compound	symmetry	method	heat of formation [eV atom⁻¹]
KSn$_{2}$IrS$_{6}$	P6$_{3}$/mcm	r2SCAN	-0.80